Calculated properties

Crystal, Space group, Case, Theory, Remark, Result
Ca2CoO3, Immm, -, r²SCAN, -, formation energy from the elements -2.49 eV per atom
Ca₆SnO₈, Fm3̄m, -, r²SCAN, -, volume 14.5 Å3/atom
Ta2CoRu5, I4/mmm, -, WC, -, electronic DOS in a window of about ±0.2 eV centered on the Fermi energy 1.113 states/eV per atom
ZrTa2Ga4, I4/mmm, -, GGA-PBEsol, -, second-order elastic constant C33 284.9 GPa; second-order elastic constant C44 80.78 GPa; ν (Hill average) 0.252; longitudinal wave velocity of the polycrystalline aggregate 5.131 km/s; aggregate shear-wave velocity VS 2.957 km/s; elastic Debye temperature θD 382.6 K
K₂Zn₂AsSb, P6̄m2, -, r²SCAN, -, formation energy from the elements -0.53 eV per atom
SiSn, P6₃mc, pressurized to 2 GPa, LAK, -, computed E_gap 0.81 eV
LaRhC2, Amm2, -, HSE, -, electronic DOS in a window of about ±0.4 eV centered on the Fermi energy 0.083 states/eV per atom
YZnIn₂, P4/mmm, -, PET-OMat-S (machine-learned potential), without LO-TO splitting, highest Γ-point phonon frequency 179 cm^-1
TaAl₂, P4/mmm, -, r2SCAN-L, -, volume 21.1 Å3/atom
Sc₄InN₂S, P6̄m2, -, GGA-PBEsol, -, second-order elastic constant C33 239.2 GPa; second-order elastic constant C44 83.37 GPa; ν (Hill average) 0.221; longitudinal wave velocity of the polycrystalline aggregate 7.046 km/s; aggregate shear-wave velocity VS 4.216 km/s; elastic Debye temperature θD 558.6 K
In₃Al₃P₅As, Cm, lattice fixed to that of In₃Al₃P₅Sb, r²SCAN, without LO-TO splitting, highest Γ-point phonon frequency 414 cm^-1
LiTlS, P3m1, +3.38% [0001]/[11̄00] shear strain, r²SCAN, -, nearest-neighbor distance averaged over all atoms 2.569 Å; shortest bond length from Li to its first coordination sphere 2.388 Å; longest center-to-vertex distance in the Li coordination polyhedron 2.390 Å
SnGeP₂, I4̄2d, -, GGA-PBEsol, without LO-TO splitting, highest Γ-point phonon frequency 349 cm^-1
MgAuZn₂, I4/mmm, -, r²SCAN, -, lowest optical-branch frequency at the BZ center (negative for an imaginary mode) 106.4 cm^-1; basal-plane ρe-ph at 300 K 5.803 micro-ohm cm; phonon-limited resistivity along the c axis at 300 K 11.47 micro-ohm cm; λe-ph 0.275; electron mean free path at 300 K 20.06 nm
CdZn₃S₃Te, P3m1, uniaxially strained by -0.75% along [11̄00], GGA-PBEsol, -, lowest optical-branch frequency at the BZ center (negative for an imaginary mode) 36.54 cm^-1
NaSnH, Ama2, -, PET-OMAD-S (machine-learned potential), without LO-TO splitting, highest Γ-point phonon frequency 1289 cm^-1